| crystal | symmetry | system | method | remark | result |
|---|---|---|---|---|---|
| amorphous HfO2 with 6.7 OH groups/nm² | - | surface O atom (bonded to 2 Hf, and to Al of the adsorbate; 1.0 Å below the adsorbate-free surface's top heavy atom) beside the adsorbed product of the step O-H* + AlEt3 → O-AlEt2* + C2H6, coverage 0.84 per nm² | r2SCAN on r2SCAN+rVV10 geometries | one small patch, and a learned potential made the glass; the product may have lower forms | net Bader charge of the oxygen atom in the ground state -1.43 e; Bader atomic charge q(O) in the core-hole final state, hole charge counted -0.84 e |
| (101) face of alpha-cristobalite SiO2 carrying 4.9 hydroxyls per square nanometre as single silanols | - | O atom (in C3H9O3Si; bonded to O and Si; accepting an H bond from O) of the adsorbed product of the step O-SiMe3* + O3 → O-SiMe2(OOOMe)* (earlier: SiMe3(NMe2) binds at O-H and loses NMe2 as HNMe2), coverage 0.61 per nm² | r2SCAN on r2SCAN+rVV10 geometries | the product may have lower forms; less sure, as electrons probably drifted into a level that the hole pulls down | Bader atomic charge q(O) in the core-hole final state, hole charge counted -0.46 e; gain in QTAIM electron population of the adsorbate due to the core hole (exaggerates the charge transfer) 0.11 |
| α-Al2O3 | R-3c | La on Al's site, charge 0, atom: O with 3 Al at 1.83 to 1.94 Å and 1 La at 2.48 Å, 2.5 Å from the defect | r2SCAN | - | net Bader charge on O in the ground state -1.62 e; defect-induced change in the Bader charge on oxygen 0.05 e |
| indium gallium zinc oxide (InGaZnO4) | P2/m | Ga-on-Zn antisite defect complexed with Li at the Zn position, Ga and Zn ordered in rows, charge 0, atom: O with 2 Ga at 1.87 to 2.04 Å, 1 Zn at 1.96 Å and 1 Li at 1.97 Å, 2.0 Å from the defect | r2SCAN | - | net Bader charge on O in the ground state -1.32 e; defect-induced change in the Bader charge on oxygen -0.02 e |